{"formula": "wurtzite GaN", "sg": "P63mc", "case": "B on Ga's site next to Li on Ga's site, net spin 1 μB at charge -1 and 0 μB at charge -2", "xc": "HISS", "remark": "such barriers missed their lab check, and real ones can be far lower", "classical barrier for electron capture at charge state -1 (configuration-coordinate diagram) [eV]": 0.46, "nonradiative electron capture barrier in the Marcus approximation, charge state -1 before capture [eV]": 0.44, "Marcus barrier for valence-band hole capture by the -2 charge state [eV]": 0.21}
{"formula": "monoclinic zirconium dioxide", "case": "N dopant on an O site, on the O site with 3 Zr neighbours at a mean 2.09 Å, net spin 0 μB at charge +5 and 1 μB at charge +4", "xc": "r2SCAN", "remark": "it has rearranged away from the named sites; a lower electronic state was found; from an extrapolated curve; such barriers missed their lab check, and real ones can be far lower", "classical barrier for electron capture at charge state +5 (configuration-coordinate diagram) [eV]": 2.04}
{"formula": "4H-SiC", "sg": "P63mc", "case": "P on Si's site next to a vacancy of Si, on the hexagonal site of Si and the quasi-cubic site of Si, net spin 3 μB at charge 0 and 2 μB at charge -1, in a metastable form at charge -1", "xc": "DD-r²SCAN", "remark": "the spin is unsure; from an extrapolated curve; such barriers missed their lab check, and real ones can be far lower", "classical barrier for electron capture at charge state 0 (configuration-coordinate diagram) [eV]": 2.48}
{"formula": "wurtzite AlN", "sg": "P63mc", "case": "Ir on Al's site, net spin 1 μB at charge +1 and 2 μB at charge 0", "xc": "HSE06", "remark": "from an extrapolated curve; such barriers missed their lab check, and real ones can be far lower", "classical barrier for electron capture at charge state +1 (configuration-coordinate diagram) [eV]": 2.31, "classical hole capture barrier at charge 0 from the configuration coordinate diagram [eV]": 0.94}
{"formula": "beta-gallium(III) oxide", "case": "Sr dopant on a Ga site, on the Ga site with 6 O neighbours at a mean 2.00 Å, net spin 1 μB at charge +2 and 2 μB at charge +1", "xc": "DD-r²SCAN", "remark": "the same atoms are lower as another defect; the spin is unsure; may be a broken-symmetry spin state; the host also self-traps holes; such barriers missed their lab check, and real ones can be far lower", "classical hole capture barrier at charge +1 from the configuration coordinate diagram [eV]": 0.02, "Marcus barrier for valence-band hole capture by the +1 charge state [eV]": 0.02}